Crystal & Symmetry & Method & κ$_{l}$,avg (300 K, phonon BTE, r2SCAN) [W/(m K)] & 300 K lattice thermal conductivity (LTC) in the lowest-κ direction from r2SCAN Boltzmann transport calculations [W/(m K)] & Mean phonon Γ/ω (r2SCAN+vdW, 300 K) [%] & max-to-min anisotropy ratio of the phonon thermal conductivity at room temperature from r²SCAN BTE calculations \\
\hline
CsPd2Se3 & R-3m & Boltzmann equation in r2SCAN+rVV10 & 1.64 & 0.60 & 1.2 & 3.57 \\